Calculated properties

Within HSE12, As₃In₅OS₂ (Pmm2) is found to have a calculated band gap Eg of 1.22 eV. Within DD-RSH-CAM, Sr2Ag2AsPO8 (Amm2) (-2% uniaxial strain along [010]) (remark: doubtful: the differences between the cells may be largely numerical noise or rounding) is found to have a calculated band gap Eg of 5.46 eV. GeSiCSn (Cc) (at 2.5 GPa) was studied in HSE06, where its calculated band gap Eg equals 0.45 eV. Within GFN1-xTB (tight binding), B4P2AsSb (R3m) (at 6 GPa) is found to have a calculated band gap Eg of 0.90 eV. Ag₂MgSSe₃Sn (Cm) was studied in HLE17, where its calculated band gap Eg equals 0.90 eV. Within AM05, GaN₄ScY₂ (R3m) is found to have a calculated band gap Eg of 0.49 eV. Ge₃SeSn₂Te₄ (R3m) (-2.4% equibiaxial strain in (112̄0), other strain components zero) was studied in revPBE0+SOC, where its calculated band gap Eg equals 0.57 eV. Within TPSS, CaMg₂Rh₆Sr₃ (R3m) is found to have a calculated band gap Eg of 0.00 eV.